First-principles data

When the Ag₂In₃(101̄0) surface in P3̄m1, no. 164 (12.2-Å-thick slab) is calculated with DFT (PBEsol), the mean nearest-neighbour distance is 2.812 Å, the film thickness (nucleus to nucleus) is 10.90 Å and the minimum interatomic distance is 2.760 Å.

When the (11-20) surface of ZrNbCN in R3m (6.4 Å film) is calculated with DFT (PBEsol), the mean nearest-neighbour distance is 2.106 Å, the film thickness (nucleus to nucleus) is 4.777 Å and the minimum interatomic distance is 2.033 Å.

When a nanosheet of GaAsP₂Se₆ in R3, no. 146 (number of layers: 1) is calculated with rVV10, the mean nearest-neighbour distance is 2.384 Å, the geometric thickness (center to center of the outermost atoms) is 3.634 Å and the a is 6.731 Å.

When the wurtzite boron phosphide(101̄0) surface (8.3-Å-thick slab) is calculated with DFT (PBEsol), the mean nearest-neighbour distance is 1.899 Å, the film thickness (nucleus to nucleus) is 6.444 Å and the minimum interatomic distance is 1.827 Å.

We ran PBE+D3(BJ) on a sheet of AuBr in P42/ncm (1 layer) and found that its mean nearest-neighbour distance is 2.505 Å, its geometric thickness (center to center of the outermost atoms) is 4.093 Å, its a is 5.777 Å and its length of lattice vector b is 5.942 Å.

We ran DFT (PBE) on the (11-20) surface of CdHgZn2S4 in P3m1 (4.0 Å film) and found that its mean nearest-neighbour distance is 2.346 Å, its film thickness (nucleus to nucleus) is 2.599 Å and its minimum interatomic distance is 2.267 Å.

When a (110) slab of galena (lead(II) sulfide) (10.6-Å-thick slab) is calculated with DFT (PBE), the mean nearest-neighbour distance is 2.873 Å, the film thickness (nucleus to nucleus) is 8.280 Å and the minimum interatomic distance is 2.833 Å.

When the (100) surface of HfCoNiSi2 in I-4m2 (5.6 Å film) is calculated with DFT (PBE), the mean nearest-neighbour distance is 2.336 Å, the film thickness (nucleus to nucleus) is 4.183 Å and the minimum interatomic distance is 2.192 Å.